Computed values

| Formula | Case | Method | Remark | Isotropic Hf-177 hyperfine coupling of the atom with the most spin (charge state 0) [MHz] |
|---|---|---|---|---|
| O vacancy with added Cl near the amorphous HfO2/amorphous SiO2 interface | z = 2.7 Å into amorphous HfO2, with z = 0 at interface 1 | HSE06 hybrid DFT | one site in one model; this method missed its lab check | 168.0 |